DFT results

With r2SCAN+rVV10, we obtain for NaCuMnTe2 in P3m1 a shortest Mn–Te distance of 2.63 Å, a shortest Cu–Te distance of 2.68 Å and a shortest Na–Te distance of 3.12 Å.
With r2SCAN+U shifted to the HSE06 gap, we obtain for BaFe(SeO4)2 in P-1 a 589 nm index of refraction with vibration direction nearly normal to (001) of 1.82, a refractive index at 589 nm in a direction 23° from the b axis of 1.88 and a real part of the refractive index at 589 nm with the electric field 51° off the a axis of 1.88.